Relaxed structures from a DFT study of Ga on Si's site next to Sn on Si's site in SiO2 (P3221)

They can include metastable forms and reference structures, such as a clean host or a free molecule. Learned potentials proposed many of the starting structures, and made any amorphous part.

A periodic cell (GaO192Si94Sn, net moment 1 μB), relaxed in r2SCAN:
288
Lattice="-12.2978 4.2601 -10.8319 2.4596 12.7802 -10.8319 2.4596 -4.2601 -16.2478" pbc="T T T"
O -6 11.622 -34.921
Si -3.604 10.811 -32.469
O -7.07 11.032 -31.84
O -2.147 11.052 -31.825
O -7.072 6.081 -31.258
O -4.608 10.305 -31.309
Si -8.552 6.301 -30.665
Si -6.072 10.527 -30.673
Si -1.15 10.532 -30.664
O -6.595 9.132 -30.053
O -9.076 4.909 -30.045
O -1.679 9.144 -30.038
O -8.514 7.421 -29.5
O -3.562 7.397 -29.531
O -6.005 11.626 -29.489
Si -7.533 8.54 -28.875
Si -2.615 8.525 -28.873
Si -5.053 12.783 -28.889
O -6.028 5.387 -28.254
O 1.378 9.67 -28.268
O -8.428 9.716 -28.236
O -3.528 9.673 -28.204
O -9.028 3.706 -27.699
O -6.6 7.897 -27.723
O -1.686 7.885 -27.718
O -9.067 12.209 -27.722
O -4.084 12.188 -27.738
Si -8.504 2.301 -27.107
Si -6.082 6.507 -27.091
Si -1.155 6.492 -27.107
Si -8.535 10.831 -27.073
Si -3.598 10.81 -27.055
O -7.031 2.499 -26.481
O -4.613 6.727 -26.462
O 0.296 6.74 -26.452
O -9.544 6.756 -26.43
O -2.151 11.03 -26.37
O -7.096 11.098 -26.395
O -2.159 5.934 -25.969
O -9.477 1.776 -25.933
O -7.077 6.017 -25.917
O -4.636 10.345 -25.909
O 0.339 10.305 -25.935
O -7.044 14.574 -25.914
Si -6.073 1.996 -25.278
Si -3.608 6.194 -25.315
Si 1.303 6.243 -25.291
Si -8.534 6.258 -25.27
Si -1.109 10.485 -25.259
Si -8.505 14.791 -25.267
Si -6.086 10.573 -25.247
O -4.281 13.457 -24.777
O -4.156 4.829 -24.656
O -1.578 9.049 -24.687
O 3.334 9.081 -24.702
O -6.611 0.613 -24.646
O -9.048 4.877 -24.619
O 0.765 4.877 -24.626
O -6.603 9.176 -24.631
O -9.019 13.397 -24.639
O -3.492 7.305 -24.152
O -6.041 3.109 -24.105
O -1.101 3.113 -24.1
O -8.459 7.387 -24.115
O 1.407 7.375 -24.145
O -1.03 11.543 -24.026
O -6.019 11.665 -24.047
Si -7.529 0.001 -23.464
Si -9.977 4.239 -23.459
Si -5.089 4.246 -23.47
Si -0.171 4.265 -23.459
Si -7.527 8.533 -23.471
Si -2.566 8.469 -23.543
Si 2.373 8.511 -23.533
Si -5.174 12.941 -23.533
O -3.538 9.653 -23.041
O 1.478 9.719 -22.961
O -6.141 14.1 -22.953
O -8.465 1.143 -22.817
O -3.58 1.143 -22.845
O -6.007 5.408 -22.83
O -1.111 5.408 -22.817
O 3.842 5.4 -22.818
O -8.468 9.666 -22.815
O -6.582 -0.594 -22.297
O -9.03 3.639 -22.293
O -4.152 3.635 -22.303
O 0.768 3.653 -22.295
O -6.582 7.913 -22.316
O -1.693 7.91 -22.299
O 3.27 7.907 -22.332
O -9.022 12.174 -22.304
O -4.2 12.575 -22.301
Si -8.47 2.268 -21.655
Si -3.609 2.255 -21.669
Si 1.311 2.272 -21.668
Si -6.078 6.527 -21.665
Si 3.775 6.53 -21.665
Si 1.512 10.747 -21.708
Si -8.512 10.788 -21.655
Si -6.131 15.111 -21.683
Si -1.183 6.522 -21.642
Sn -3.521 10.93 -21.607
O -6.983 2.508 -21.076
O -2.134 2.496 -21.061
O 2.77 2.526 -21.027
O -9.549 6.769 -21.024
O -4.625 6.764 -21.01
O 0.281 6.757 -21.013
O -7.04 11.005 -21.019
O -1.715 11.35 -20.975
O -9.555 15.301 -21.006
O -2.149 -2.477 -20.476
O -4.567 1.746 -20.469
O 0.319 1.753 -20.502
O -7.089 6.043 -20.5
O -2.183 6.017 -20.479
O 2.758 6.042 -20.508
O -9.517 10.307 -20.484
O -7.099 14.541 -20.52
O -9.38 1.775 -20.409
O 0.773 10.091 -20.45
O -4.627 10.212 -20.219
Si -10.895 1.996 -19.897
Si -6.046 1.977 -19.868
Si -1.147 2.005 -19.877
Si -8.553 6.254 -19.862
Si 1.304 6.282 -19.857
Si -8.548 14.782 -19.854
Si -3.652 6.215 -19.84
Si -6.141 10.516 -19.761
Ga -0.816 10.277 -19.712
O -6.607 0.592 -19.261
O -4.178 4.794 -19.281
O -9.075 4.855 -19.259
O -1.795 8.868 -19.291
O -4.21 13.378 -19.256
O -1.683 0.627 -19.233
O 0.805 4.901 -19.19
O -6.73 9.145 -19.168
O 3.317 9.143 -19.245
O -9.066 13.391 -19.225
O 1.407 -1.158 -18.658
O -3.535 -1.148 -18.654
O -10.965 3.129 -18.741
O -6.02 3.06 -18.667
O -1.079 3.13 -18.719
O -8.523 7.329 -18.654
O 1.385 7.423 -18.714
O -3.654 7.238 -18.587
O -6.132 11.672 -18.629
O -1.105 11.63 -18.507
Si -5.079 4.224 -18.065
Si -10.027 4.268 -18.093
Si -0.149 4.267 -18.051
Si 2.34 8.564 -18.094
Si -9.992 12.773 -18.053
Si -2.59 0.009 -18.048
Si 2.312 0.021 -18.036
Si -2.689 8.419 -18.04
Si -7.61 8.482 -17.995
Si -5.112 12.779 -18.043
O -10.954 5.424 -17.454
O 1.395 9.728 -17.473
O -3.536 1.139 -17.399
O 1.349 1.147 -17.404
O -8.44 1.153 -17.409
O -6.006 5.381 -17.432
O -1.094 5.404 -17.412
O -3.583 9.613 -17.413
O -5.99 13.952 -17.381
O -8.552 9.601 -17.323
O -1.623 -0.596 -16.902
O -4.117 3.645 -16.9
O 0.763 3.641 -16.872
O -9.108 3.654 -16.919
O -6.625 7.871 -16.87
O -9.05 12.147 -16.899
O -4.136 12.135 -16.929
O -1.748 7.876 -16.832
O 0.807 12.207 -16.841
Si -1.116 -1.99 -16.269
Si -8.531 2.298 -16.274
Si -10.991 6.525 -16.269
Si -6.07 6.488 -16.256
Si -3.62 10.752 -16.273
Si 1.332 10.792 -16.253
Si -3.614 2.261 -16.241
Si 1.291 2.259 -16.232
Si -1.176 6.5 -16.227
Si -8.55 10.777 -16.215
O -7.068 2.621 -15.674
O 0.348 -1.777 -15.63
O -2.163 2.475 -15.578
O -9.524 6.732 -15.633
O -4.612 6.731 -15.613
O 0.282 6.766 -15.592
O -7.071 11.006 -15.615
O -2.153 10.99 -15.638
O 2.787 11.016 -15.608
O 0.3 1.746 -15.063
O -4.643 1.778 -15.092
O -7.064 5.976 -15.088
O -2.156 5.951 -15.064
O 2.751 6.033 -15.101
O -4.61 10.294 -15.078
O 0.315 10.263 -15.117
Si 1.355 -2.279 -14.468
Si -6.115 2.055 -14.499
Si -8.524 6.24 -14.46
Si -1.147 10.501 -14.472
Si -1.16 1.969 -14.417
Si -3.618 6.227 -14.443
Si 1.298 6.263 -14.441
Si -6.071 10.526 -14.439
O -1.668 0.577 -13.776
O -9.051 4.862 -13.809
O -4.16 4.856 -13.794
O 0.773 4.878 -13.8
O -6.586 9.144 -13.789
O -1.648 9.114 -13.82
O 1.403 -1.173 -13.289
O -10.932 3.131 -13.269
O -6.049 3.114 -13.281
O -1.095 3.095 -13.259
O -8.459 7.371 -13.308
O -3.537 7.359 -13.292
O 1.396 7.377 -13.274
O -1.081 11.633 -13.318
Si -2.597 8.505 -12.662
Si -0.152 12.777 -12.662
Si -2.553 -0.062 -12.579
Si -5.094 4.239 -12.631
Si -10.014 4.301 -12.641
Si -0.16 4.252 -12.637
Si -7.535 8.512 -12.644
Si 2.34 8.521 -12.642
O -10.949 5.483 -12.066
O -3.515 1.074 -11.958
O 1.371 1.117 -11.989
O -6.016 5.384 -11.973
O -1.099 5.392 -11.99
O -3.532 9.666 -12.05
O 1.403 9.671 -12.015
O -4.158 3.588 -11.489
O 0.78 3.633 -11.479
O -6.61 7.89 -11.473
O -1.679 7.898 -11.477
O 0.769 12.156 -11.489
O -1.587 -0.646 -11.421
O -9.124 3.749 -11.407
Si -3.636 2.217 -10.823
Si 1.295 2.248 -10.837
Si -6.074 6.516 -10.821
Si -1.157 6.516 -10.83
Si 1.301 10.778 -10.843
O 0.57 -1.777 -10.367
O -7.123 2.525 -10.207
O -2.195 2.498 -10.156
O -4.607 6.763 -10.199
O 0.31 6.756 -10.202
O -4.669 1.726 -9.681
O 0.283 1.752 -9.677
O -2.153 6.024 -9.655
O 0.293 10.241 -9.699
O -7.056 6.022 -9.635
Si -6.128 1.992 -9.047
Si -1.165 2 -9.019
Si -3.619 6.259 -9.023
Si 1.308 6.264 -9.03
O -1.69 0.612 -8.373
O -4.156 4.873 -8.394
O 0.79 4.872 -8.402
O -6.018 3.094 -7.865
O 1.356 7.376 -7.858
O -1.078 3.113 -7.85
Si -2.597 0.055 -7.163
Si -5.096 4.259 -7.23
Si -0.14 4.268 -7.225
O -3.517 1.218 -6.555
O -1.073 5.421 -6.592
O 0.797 3.663 -6.056
O -4.163 3.684 -6.039
Si -3.612 2.322 -5.38
O -2.156 2.568 -4.735
O 0.302 1.767 -4.273
Si -1.142 2.015 -3.601
O -1.672 0.62 -2.99

A periodic cell (GaO192Si94Sn, charge -1), relaxed in r2SCAN:
288
Lattice="-12.2978 4.2601 -10.8319 2.4596 12.7802 -10.8319 2.4596 -4.2601 -16.2478" pbc="T T T"
O -6.002 11.62 -34.914
Si -3.607 10.794 -32.472
O -7.07 11.021 -31.846
O -2.148 11.033 -31.832
O -7.073 6.057 -31.268
O -4.609 10.294 -31.306
Si -8.55 6.283 -30.67
Si -6.075 10.524 -30.675
Si -1.147 10.529 -30.667
O -9.075 4.896 -30.04
O -6.601 9.134 -30.047
O -1.674 9.148 -30.026
O -8.51 7.407 -29.509
O -3.554 7.387 -29.541
O -6.008 11.633 -29.501
Si -7.541 8.532 -28.877
Si -2.62 8.521 -28.875
Si -5.058 12.787 -28.893
O -6.047 5.373 -28.262
O 1.387 9.676 -28.278
O -8.453 9.693 -28.239
O -3.551 9.66 -28.216
O -4.083 12.182 -27.754
O -9.029 3.705 -27.685
O -6.605 7.888 -27.728
O -1.699 7.884 -27.71
O -9.065 12.2 -27.741
Si -8.514 2.295 -27.094
Si -6.09 6.496 -27.099
Si -1.152 6.49 -27.116
Si -8.543 10.825 -27.088
Si -3.603 10.802 -27.069
O -7.046 2.496 -26.459
O -4.613 6.699 -26.487
O 0.287 6.746 -26.439
O -9.542 6.759 -26.438
O -2.146 11.015 -26.411
O -7.092 11.076 -26.432
O -2.162 5.893 -26.004
O 0.332 10.269 -25.95
O -9.499 1.767 -25.931
O -7.081 6.014 -25.918
O -4.639 10.352 -25.917
O -7.022 14.566 -25.888
Si -6.076 1.987 -25.269
Si -3.606 6.162 -25.341
Si 1.298 6.247 -25.282
Si -8.538 6.264 -25.272
Si -1.118 10.48 -25.278
Si -6.092 10.58 -25.262
Si -8.484 14.78 -25.238
O -4.271 13.46 -24.752
O -4.161 4.799 -24.681
O -1.611 9.056 -24.699
O 3.293 9.104 -24.688
O -6.607 0.602 -24.638
O -9.054 4.887 -24.616
O 0.768 4.875 -24.624
O -6.609 9.185 -24.638
O -8.998 13.384 -24.612
O -3.488 7.265 -24.183
O -6.041 3.096 -24.092
O -1.1 3.117 -24.093
O -8.461 7.397 -24.124
O 1.4 7.371 -24.131
O -1.028 11.57 -24.09
O -6.061 11.695 -24.089
Si -2.613 8.469 -23.565
Si -7.528 -0.004 -23.456
Si -9.984 4.246 -23.457
Si -5.083 4.239 -23.474
Si -0.168 4.269 -23.452
Si -7.526 8.54 -23.475
Si 2.347 8.521 -23.51
Si -5.187 12.932 -23.522
O -3.641 9.604 -23.092
O -6.145 14.113 -22.957
O 1.438 9.693 -22.904
O -8.46 1.143 -22.814
O -3.574 1.136 -22.84
O -5.99 5.409 -22.837
O -1.103 5.413 -22.812
O 3.829 5.39 -22.809
O -8.47 9.667 -22.814
O -6.584 -0.604 -22.289
O -9.03 3.641 -22.299
O -4.141 3.632 -22.31
O 0.774 3.648 -22.294
O -6.586 7.908 -22.324
O -1.728 7.908 -22.328
O 3.282 7.907 -22.342
O -9.047 12.166 -22.279
O -4.266 12.521 -22.283
Si -8.473 2.273 -21.654
Si -3.605 2.252 -21.67
Si 1.31 2.264 -21.668
Si -6.072 6.528 -21.67
Si -1.19 6.547 -21.653
Si 3.768 6.532 -21.664
Si 1.482 10.752 -21.665
Si -6.125 15.108 -21.677
Si -8.517 10.781 -21.643
Sn -3.458 10.888 -21.648
O -1.667 11.265 -21.202
O -6.984 2.519 -21.079
O -2.131 2.492 -21.058
O 2.771 2.509 -21.03
O -9.556 6.764 -21.016
O -4.627 6.768 -21.006
O 0.277 6.785 -21.026
O -7.053 11.006 -21.009
O -9.557 15.299 -20.993
O -2.143 -2.473 -20.467
O -4.569 1.751 -20.472
O 0.32 1.752 -20.497
O -7.092 6.035 -20.514
O -2.18 6.025 -20.487
O 2.748 6.065 -20.505
O -9.525 10.285 -20.479
O -7.101 14.541 -20.517
O -9.38 1.781 -20.409
O 0.777 10.172 -20.367
O -4.622 10.202 -20.266
Si -10.905 1.999 -19.908
Si -6.047 1.99 -19.87
Si -1.145 2.007 -19.872
Si -8.55 6.25 -19.863
Si 1.289 6.319 -19.859
Si -3.64 6.24 -19.835
Ga -0.899 10.441 -19.767
Si -6.113 10.508 -19.782
Si -8.547 14.778 -19.846
O -6.613 0.608 -19.26
O -4.164 4.816 -19.27
O -1.786 8.927 -19.336
O -1.68 0.634 -19.22
O -9.061 4.851 -19.248
O 0.794 4.93 -19.2
O -6.716 9.141 -19.178
O 3.326 9.142 -19.249
O -9.069 13.39 -19.213
O -4.204 13.382 -19.237
O -10.962 3.133 -18.75
O -3.547 -1.135 -18.668
O -6.012 3.078 -18.675
O -1.074 3.14 -18.723
O -8.512 7.329 -18.66
O 1.373 7.45 -18.711
O 1.414 -1.173 -18.639
O -3.628 7.266 -18.591
O -6.111 11.655 -18.634
O -1.043 11.568 -18.364
Si -5.071 4.239 -18.065
Si -10.024 4.262 -18.09
Si -0.147 4.282 -18.059
Si -2.647 8.467 -18.085
Si 2.334 8.591 -18.094
Si -2.601 0.012 -18.047
Si 2.313 0.014 -18.027
Si -7.599 8.487 -18.008
Si -9.998 12.769 -18.045
Si -5.107 12.769 -18.04
O -10.943 5.424 -17.452
O -8.443 1.148 -17.399
O -3.543 1.147 -17.402
O 1.35 1.145 -17.403
O -6.002 5.393 -17.432
O -1.095 5.407 -17.41
O -3.561 9.629 -17.416
O 1.444 9.765 -17.441
O -6.005 13.938 -17.385
O -8.55 9.605 -17.34
O -1.646 -0.602 -16.897
O -9.112 3.643 -16.911
O -4.12 3.65 -16.895
O 0.775 3.647 -16.891
O -6.632 7.879 -16.865
O -1.715 7.9 -16.869
O -9.059 12.144 -16.888
O -4.148 12.143 -16.902
O 0.928 12.3 -16.79
Si -1.127 -1.995 -16.271
Si -8.528 2.292 -16.261
Si -10.992 6.521 -16.267
Si -6.074 6.496 -16.254
Si -3.609 10.755 -16.271
Si -3.617 2.265 -16.239
Si 1.291 2.266 -16.24
Si -1.171 6.527 -16.246
Si -8.552 10.768 -16.22
Si 1.365 10.849 -16.243
O -7.062 2.614 -15.668
O 0.334 -1.764 -15.63
O -2.164 2.48 -15.581
O -9.525 6.732 -15.629
O -4.622 6.741 -15.601
O 0.286 6.769 -15.595
O -7.078 11 -15.614
O -2.173 11.008 -15.586
O 2.821 11.019 -15.569
O -4.642 1.777 -15.09
O 0.299 1.764 -15.069
O -7.069 5.973 -15.091
O -2.157 5.984 -15.081
O 2.752 6.041 -15.099
O -4.618 10.27 -15.095
O 0.329 10.308 -15.121
Si 1.334 -2.27 -14.463
Si -6.111 2.051 -14.488
Si -8.527 6.232 -14.46
Si -1.129 10.51 -14.468
Si -1.162 1.974 -14.415
Si -3.612 6.243 -14.444
Si 1.298 6.271 -14.441
Si -6.068 10.515 -14.448
O -1.662 0.587 -13.773
O -9.053 4.857 -13.804
O -4.14 4.87 -13.786
O 0.78 4.887 -13.792
O -6.592 9.138 -13.788
O -1.603 9.105 -13.823
O 1.398 -1.158 -13.294
O -6.035 3.127 -13.285
O -1.095 3.11 -13.267
O -8.46 7.359 -13.303
O -3.524 7.374 -13.294
O 1.391 7.386 -13.274
O -1.067 11.621 -13.288
O -10.911 3.113 -13.23
Si -2.57 8.515 -12.672
Si -0.142 12.777 -12.656
Si -2.557 -0.071 -12.581
Si -5.074 4.242 -12.627
Si -10.003 4.297 -12.622
Si -0.159 4.258 -12.634
Si -7.54 8.506 -12.645
Si 2.338 8.521 -12.63
O -10.943 5.48 -12.054
O -3.5 9.688 -12.077
O -3.51 1.083 -11.974
O 1.368 1.124 -11.984
O -6.001 5.388 -11.97
O -1.097 5.4 -11.988
O 1.404 9.68 -12.011
O -4.142 3.589 -11.486
O 0.772 3.633 -11.471
O -6.615 7.888 -11.471
O -1.673 7.906 -11.472
O 0.779 12.169 -11.473
O -1.562 -0.642 -11.448
O -9.107 3.759 -11.387
Si -3.627 2.207 -10.823
Si 1.283 2.247 -10.824
Si -6.075 6.516 -10.817
Si -1.157 6.522 -10.826
Si 1.3 10.783 -10.836
O 0.576 -1.786 -10.388
O -7.12 2.517 -10.199
O -2.189 2.485 -10.15
O -4.614 6.769 -10.185
O 0.309 6.756 -10.194
O -4.666 1.729 -9.684
O 0.279 1.747 -9.663
O -2.156 6.032 -9.654
O 0.286 10.247 -9.698
O -7.064 6.018 -9.639
Si -6.119 1.983 -9.043
Si -1.178 1.968 -8.999
Si -3.619 6.263 -9.014
Si 1.304 6.254 -9.024
O -1.695 0.592 -8.356
O -4.149 4.875 -8.385
O 0.778 4.866 -8.397
O -6.013 3.095 -7.867
O 1.357 7.369 -7.855
O -1.086 3.101 -7.843
Si -5.087 4.25 -7.224
Si -0.151 4.255 -7.223
Si -2.575 -0.002 -7.119
O -1.082 5.412 -6.59
O -3.482 1.206 -6.531
O 0.794 3.66 -6.054
O -4.158 3.675 -6.033
Si -3.598 2.309 -5.377
O -2.156 2.589 -4.708
O 0.308 1.771 -4.264
Si -1.139 2.01 -3.595
O -1.661 0.612 -2.984
